Simulation summary

Al$_3$PAs$_2$ in Imm2, (010) face, d$_{slab}$ = 11.9 Å / GGA-PBEsol / E$_{vac}$ − E$_{VBM}$ 5.45 eV